{"formula": "Sc₃AsSeS", "sg": "Imm2, no. 44", "xc": "PBEsol", "ΘD (elastic) [K]": 432.9}
{"formula": "magnesium orthogermanate", "sg": "Cmc2₁, no. 36", "xc": "HSE06", "D_calc [g/cm³]": 4.701, "nearest-neighbor distance averaged over all atoms [Å]": 1.921, "cell length a [Å]": 2.854, "cell length b [Å]": 9.587, "lattice constant c [Å]": 9.565, "average of the 6 shortest interatomic distances from the Ge site [Å]": 1.914, "lab value": "Mg2GeO4 (orthorhombic, Pnma): density = 4.02 g/cm³"}
{"formula": "BaTlO3", "sg": "Pm-3m", "xc": "SCAN", "average DOS within approximately ±0.2 eV of the Fermi level [states/eV per atom]": 0.260}
{"formula": "strontium orthovanadate", "sg": "R-3m, no. 166", "case": "+3% biaxial strain in the (0001) plane, other dimensions held", "xc": "LDA", "hole effective mass (harmonic mean over directions) [m_0]": 2.207}
{"formula": "TlSnSbBr₆", "sg": "P312, no. 149", "xc": "r2SCAN", "calculated Eg (direct) [eV]": 2.299}
{"formula": "Ag₂AuIn₄", "sg": "C2/m, no. 12", "case": "on the lattice of Pd2AuIn4", "xc": "r2SCAN", "average DOS within approximately ±0.2 eV of the Fermi level [states/eV per atom]": 0.332}
{"formula": "In₅AlP₄Sb₂", "sg": "Cm, no. 8", "xc": "PBEsol", "volume [A^3/atom]": 27}
{"formula": "Ti₄V₂Ge₅", "sg": "Ibam, no. 72", "xc": "PET-OMat-S (machine-learned potential)", "bulk elastic modulus [GPa]": 138}
{"formula": "CaLa₂CoBi", "sg": "Imma, no. 74", "case": "+0.5% biaxial strain in the (001) plane", "xc": "SevenNet-l3i5 (machine-learned potential)", "volume [A^3/atom]": 31}
{"formula": "KInSe2", "sg": "R-3m", "case": "on the lattice of AgInSe2", "xc": "HSE06", "bulk elastic modulus [GPa]": 90}
{"formula": "Pb₃Zn₂Se₂Te₃", "sg": "Immm, no. 71", "xc": "r2SCAN", "D_calc [g/cm³]": 7.523, "nearest-neighbor distance averaged over all atoms [Å]": 2.860, "cell length a [Å]": 4.114, "cell length b [Å]": 6.404, "lattice constant c [Å]": 21.67, "average of the 6 shortest interatomic distances from the Zn site [Å]": 2.892}
{"formula": "Y4Ag4Se3STe4", "sg": "Pm", "case": "+1.8% shear strain between [001] and [010]", "xc": "MACE-MPA-0 (machine-learned potential)", "E_strained − E_unstrained [meV atom⁻¹]": 0.456, "tangential stress [GPa]": 0.296}
{"formula": "Cs2MnF6", "sg": "P-3m1", "case": "+2% biaxial strain in the (0001) plane", "xc": "PBEsol", "calculated E_gap [eV]": 2.5}
{"formula": "Sn₂S₃Se", "sg": "P3m1, no. 156", "case": "+3% biaxial strain in the (0001) plane, other dimensions held", "xc": "r2SCAN+D3(BJ)", "nearest-neighbor distance averaged over all atoms [Å]": 2.631, "shortest S–neighbor distance in the first coordination shell [Å]": 2.614, "distance from sulfur to the furthest atom in its first coordination sphere [Å]": 2.619}
{"formula": "Ta₂AgO₆", "sg": "P-1, no. 2", "xc": "LDA+U", "remark": "doubtful: a missing or small moment may come from starting with too little spin, or none", "average DOS within approximately ±0.2 eV of the Fermi level [states/eV per atom]": 0.292}
{"formula": "TiV₂CN₂", "sg": "I4/mmm, no. 139", "xc": "PBEsol", "E_form [eV/atom]": -1.1}
{"formula": "Sn2PtSe6", "sg": "P-3m1", "case": "on the lattice of Sn2PtS6", "xc": "HSE06", "calculated E_gap [eV]": 0.3}
{"formula": "Cs₄Ca₄AsPSb₂", "sg": "Fmm2, no. 42", "xc": "PBEsol", "volume [A^3/atom]": 38}
{"formula": "Hf₃Pt₂FeAl₃", "sg": "P-62m, no. 189", "xc": "HSE06", "electron spin polarization in an energy window around EF [%]": -42.02, "largest atomic spin magnetic moment [μ_B]": 2.227}
{"formula": "NbCuAl", "sg": "Imma, no. 74", "xc": "PBEsol", "volume [A^3/atom]": 14}
{"formula": "Sr₂LuBiO₆", "sg": "C2/m, no. 12", "case": "+0.8% biaxial strain in the (010) plane", "xc": "r2SCAN", "remark": "doubtful", "hole effective mass (harmonic mean over directions) [m_0]": 1.267}
{"formula": "RbAlPH", "sg": "P6₃mc, no. 186", "xc": "PBEsol", "electron effective mass [m_0]": 0.43}
{"formula": "Ca₂MgAg₄In₃", "sg": "P-4m2, no. 115", "xc": "HSE06", "remark": "without LO-TO splitting", "highest phonon wavenumber at q = 0 (without LO–TO splitting) [1/cm]": 217}
{"formula": "Rb2LiCrI6", "sg": "P-3m1", "xc": "PBEsol+SOC", "magnetic moment per atom [μB/atom]": 0.3}
{"formula": "Mo₂InC", "sg": "P6₃/mmc, no. 194", "xc": "PBEsol", "average DOS within approximately ±0.2 eV of the Fermi level [states/eV per atom]": 0.629}
{"formula": "C₆H₂₂Br₄N₂Sn", "sg": "P-1, no. 2", "case": "at 2 GPa", "xc": "HSE06+D3(BJ)", "volume [A^3/atom]": 10}
{"formula": "CdPbSeTe", "sg": "P4/nmm, no. 129", "xc": "r2SCAN", "volume [A^3/atom]": 30}
{"formula": "Sr₂PbO₂S₂", "sg": "C2/m, no. 12", "xc": "PBEsol", "arithmetic mean of the Voigt and Reuss shear moduli [GPa]": 24.77, "E_VRH [GPa]": 65.21, "isotropic Poisson ratio (VRH)": 0.316, "aggregate compressional wave velocity VP [km/s]": 4.082, "transverse elastic wave velocity in the polycrystal [km/s]": 2.116}
{"formula": "MnFePt₆Ni", "sg": "Fmm2, no. 42", "xc": "HSE06", "remark": "doubtful: it includes the strain energy of another functional's geometry", "E_form [eV/atom]": -0.5}
{"formula": "Pb₂BeSnTe₄", "sg": "P2/m, no. 10", "xc": "PBEsol", "average DOS within approximately ±0.2 eV of the Fermi level [states/eV per atom]": 0.095, "arithmetic mean of the Voigt and Reuss shear moduli [GPa]": 23.94, "E_VRH [GPa]": 61.78, "isotropic Poisson ratio (VRH)": 0.290, "aggregate compressional wave velocity VP [km/s]": 3.278, "transverse elastic wave velocity in the polycrystal [km/s]": 1.781}
{"formula": "orthorhombic nickel monogermanide", "sg": "Pnma, no. 62", "xc": "r2SCAN", "distance from germanium to the furthest atom in its first coordination sphere [Å]": 2.487}
{"formula": "Na₂ZrSeO₆", "sg": "R-3, no. 148", "xc": "MS1", "remark": "doubtful: the cell isn't fully relaxed", "calculated E_gap [eV]": 2.2}